Simulation summary

compound  space group  method  result
Zr-Ir-Pd-Sn compound ZrIrPdSn  No. 216  r2SCAN meta-GGA  imaginary dielectric function ε2 (interband only) at 3 eV 17; imaginary dielectric function ε2 (interband only) at 5 eV 13
YTa6C3S6  C2/m  r2SCAN meta-GGA  imaginary dielectric function ε2 (interband only) at 0.5 eV 25; imaginary dielectric function ε2 (interband only) at 0.75 eV 14; imaginary dielectric function ε2 (interband only) at 1 eV 10; imaginary dielectric function ε2 (interband only) at 1.25 eV 7.1; imaginary dielectric function ε2 (interband only) at 1.5 eV 6.5; imaginary dielectric function ε2 (interband only) at 2 eV 6.5
Ba3SrB24 (barium strontium boride)  No. 123  r2SCAN meta-GGA  imaginary dielectric function ε2 (interband only) at 3 eV 5.6; imaginary dielectric function ε2 (interband only) at 5 eV 7.5
Y2Pd3AuGe4 (yttrium palladium gold germanide)  No. 115  r2SCAN meta-GGA  imaginary dielectric function ε2 (interband only) at 3 eV 10; imaginary dielectric function ε2 (interband only) at 5 eV 7.4
CuAsBr  No. 166  r2SCAN+rVV10  imaginary dielectric function ε2 (interband only) at 3 eV 5.5; imaginary dielectric function ε2 (interband only) at 5 eV 5.0
La2WMoC3 (lanthanum tungsten molybdenum carbide)  No. 8  r2SCAN meta-GGA  imaginary dielectric function ε2 (interband only) at 3 eV 11; imaginary dielectric function ε2 (interband only) at 5 eV 9.4
Mg6RuTe2 (magnesium ruthenium telluride)  No. 189  r2SCAN meta-GGA  imaginary dielectric function ε2 (interband only) at 0.5 eV 8.1; imaginary dielectric function ε2 (interband only) at 0.75 eV 4.3; imaginary dielectric function ε2 (interband only) at 1 eV 3.1; imaginary dielectric function ε2 (interband only) at 1.25 eV 5.7; imaginary dielectric function ε2 (interband only) at 1.5 eV 10; imaginary dielectric function ε2 (interband only) at 2 eV 16
ScPdCuZn  F-43m  r2SCAN meta-GGA  imaginary dielectric function ε2 (interband only) at 3 eV 8.6; imaginary dielectric function ε2 (interband only) at 5 eV 8.5
Ba-Zn-Ga compound Ba5Zn4Ga  No. 123  r2SCAN meta-GGA  imaginary dielectric function ε2 (interband only) at 0.5 eV 46; imaginary dielectric function ε2 (interband only) at 0.75 eV 34; imaginary dielectric function ε2 (interband only) at 1 eV 29; imaginary dielectric function ε2 (interband only) at 1.25 eV 17; imaginary dielectric function ε2 (interband only) at 1.5 eV 13; imaginary dielectric function ε2 (interband only) at 2 eV 14
BaIr3Si7 (barium iridium silicide)  No. 167  r2SCAN meta-GGA  imaginary dielectric function ε2 (interband only) at 0.5 eV 27; imaginary dielectric function ε2 (interband only) at 0.75 eV 19; imaginary dielectric function ε2 (interband only) at 1 eV 16; imaginary dielectric function ε2 (interband only) at 1.25 eV 11; imaginary dielectric function ε2 (interband only) at 1.5 eV 13; imaginary dielectric function ε2 (interband only) at 2 eV 13
LaRuIrGe2 (lanthanum ruthenium iridium germanide)  No. 119  r2SCAN meta-GGA  imaginary dielectric function ε2 (interband only) at 0.5 eV 19; imaginary dielectric function ε2 (interband only) at 0.75 eV 21; imaginary dielectric function ε2 (interband only) at 1 eV 20; imaginary dielectric function ε2 (interband only) at 1.25 eV 13; imaginary dielectric function ε2 (interband only) at 1.5 eV 13; imaginary dielectric function ε2 (interband only) at 2 eV 15
Sc-Pd-Cu compound Sc2Pd3Cu  No. 164  r2SCAN meta-GGA  imaginary dielectric function ε2 (interband only) at 0.5 eV 104; imaginary dielectric function ε2 (interband only) at 0.75 eV 31; imaginary dielectric function ε2 (interband only) at 1 eV 15; imaginary dielectric function ε2 (interband only) at 1.25 eV 12; imaginary dielectric function ε2 (interband only) at 1.5 eV 9.7; imaginary dielectric function ε2 (interband only) at 2 eV 9.4